First-principles data

r2SCAN+rVV10 run on Li5BiS4 (P2/c) finished: ΔEf = -1.23 eV per atom
DFT-PBE run on Au2Cs12S5 (#44) finished: ΔEf = -0.85 eV per atom
DFT-r2SCAN run on Sb3Ti5Zn (#193) finished: ΔEf = -0.58 eV per atom
DFT-PBE run on LuO2Rb (#166) finished: ΔEf = -2.65 eV per atom
DFT-r2SCAN run on CsNaCrN2 (C2/m) finished: ΔEf = -0.45 eV per atom
DFT-r2SCAN run on AgLuPb (#189) finished: ΔEf = -0.36 eV per atom
r2SCAN+U run on rhombohedral double perovskite CrO6OsSr2 finished: ΔEf = -2.48 eV per atom
DFT-r2SCAN run on Ni2PdSe2 (I4/mmm) finished: ΔEf = -0.28 eV per atom